Computed values

At the r2SCAN+rVV10 level, C19H14N2 (P-1) shows a number of electrons in occupied 2p states per C atom of 2.8, a centroid of the occupied C 2p PDOS (E_VBM = 0) of -4.65 eV, a number of electrons in occupied 1s states per H atom of 0.7, a centroid of the occupied H 1s PDOS (E_VBM = 0) of -5.44 eV, a number of electrons in occupied 2p states per N atom of 3.6 and a centroid of the occupied N 2p PDOS (E_VBM = 0) of -3.13 eV.
At the r2SCAN+rVV10 level, C14H12N2O3 (Cc) shows a number of electrons in occupied 2p states per N atom of 3.2 and a centroid of the occupied N 2p PDOS (E_VBM = 0) of -4.14 eV.
According to DFT-r2SCAN, Er2Ni2In (P4/mbm) has a number of electrons in occupied 5p states per In atom of 2.4 and an occupied In 5p band center relative to the Fermi level of -2.45 eV.
At the DFT-r2SCAN level, Y2Ni3AuGe4 (P-4m2) shows a number of electrons in occupied 4d states per Y atom of 2.2, an occupied Y 4d band center relative to the Fermi level of -2.82 eV, a number of electrons in occupied 3d states per Ni atom of 8.9, an occupied Ni 3d band center relative to the Fermi level of -2.17 eV, a number of electrons in occupied 5d states per Au atom of 9.5 and an occupied Au 5d band center relative to the Fermi level of -5.64 eV.
According to DFT-r2SCAN, La2AuO4 (Cmce) has a number of electrons in occupied 2p states per O atom of 4.8 and an occupied O 2p band center relative to the Fermi level of -3.11 eV.
According to DFT-r2SCAN, MgRh2Zn6 (C2/m) has a number of electrons in occupied 4d states per Rh atom of 8.9, an occupied Rh 4d band center relative to the Fermi level of -2.30 eV, a number of electrons in occupied 3d states per Zn atom of 10 and an occupied Zn 3d band center relative to the Fermi level of -7.61 eV.
According to DFT-r2SCAN, TmPtGa (Pnma) has a number of electrons in occupied 4p states per Ga atom of 2.3 and an occupied Ga 4p band center relative to the Fermi level of -3.11 eV.
At the r2SCAN+rVV10 level, C20H28N6O6S2 (P-1) shows a number of electrons in occupied 2p states per N atom of 4.2, a centroid of the occupied N 2p PDOS (E_VBM = 0) of -5.55 eV, a number of electrons in occupied 3p states per S atom of 1.4 and a centroid of the occupied S 3p PDOS (E_VBM = 0) of -6.94 eV.
According to DFT-r2SCAN, BaAu3Zn2 (Cmcm) has a number of electrons in occupied 5p states per Ba atom of 6.0, an occupied Ba 5p band center relative to the Fermi level of -14.14 eV, a number of electrons in occupied 5d states per Au atom of 9.8, an occupied Au 5d band center relative to the Fermi level of -4.76 eV, a number of electrons in occupied 3d states per Zn atom of 10 and an occupied Zn 3d band center relative to the Fermi level of -7.60 eV.
According to DFT-r2SCAN, LaMo6Se4S4 (P1) has a number of electrons in occupied 5d states per La atom of 1.7, a number of electrons in occupied 4f states per La atom of 0.2, an occupied La 4f band center relative to the Fermi level of -2.19 eV, a number of electrons in occupied 4d states per Mo atom of 5.2, an occupied Mo 4d band center relative to the Fermi level of -2.52 eV and a number of electrons in occupied 4p states per Se atom of 4.4.
At the r2SCAN+U level, Cu3ZnW4O16 (P1) shows a number of electrons in occupied 3d states per Cu atom of 9.1, a centroid of the occupied Cu 3d PDOS (E_VBM = 0) of -3.29 eV, a number of electrons in occupied 3d states per Zn atom of 9.9, a centroid of the occupied Zn 3d PDOS (E_VBM = 0) of -4.34 eV, a number of electrons in occupied 5d states per W atom of 3.0 and a centroid of the occupied W 5d PDOS (E_VBM = 0) of -4.42 eV.
At the r2SCAN+rVV10 level, Rb2PbI2Br2 (I4/mmm) shows a number of electrons in occupied 4p states per Rb atom of 6.0, a centroid of the occupied Rb 4p PDOS (E_VBM = 0) of -10.71 eV, a number of electrons in occupied 6s states per Pb atom of 2.0, a centroid of the occupied Pb 6s PDOS (E_VBM = 0) of -6.92 eV, a number of electrons in occupied 6p states per Pb atom of 1.5 and a number of electrons in occupied 5p states per I atom of 5.6.